Computed values

| compound | symmetry | functional | result |
|---|---|---|---|
| CaB4S7 | #31 | r2SCAN shifted to the HSE06 gap | n∞ 2.44; optical dielectric constant 5.96; real refractive index (589 nm) 2.53; long-wavelength birefringence 0.037; birefringence at 589 nm 0.043; Abbe's number 22 |
| Na2LaBiSe4 | #10 | r2SCAN+rVV10 shifted to the HSE06 gap | n∞ 2.73; optical dielectric constant 7.47; real refractive index (589 nm) 3.07; long-wavelength birefringence 0.205; birefringence at 589 nm 0.321; E_onset (direct absorption, α = 1/μm) 2.63 eV |
| CaMg2Br6 | #12 | r2SCAN+rVV10 shifted to the HSE06 gap | n∞ 1.82; optical dielectric constant 3.30; real refractive index (589 nm) 1.85; long-wavelength birefringence 0.030; birefringence at 589 nm 0.033; Abbe's number 36 |
| SrCdCoF6 | P-31c | r2SCAN+U shifted to the HSE06 gap | n∞ 1.49; optical dielectric constant 2.21; real refractive index (589 nm) 1.50; long-wavelength birefringence 0.023; birefringence at 589 nm 0.024; Abbe's number 71 |